Computed values

| formula | symmetry | system | theory | theoretical band gap [eV] |
|---|---|---|---|---|
| CaRh$_{2}$GaGe (100) surface | I4mm | 4.2 Å thick film | DFT-HSE06 | 0.0 |
| Mo$_{4}$CoNi$_{3}$Ge$_{4}$ | Pm | - | DFT-PBEsol | 0.0 |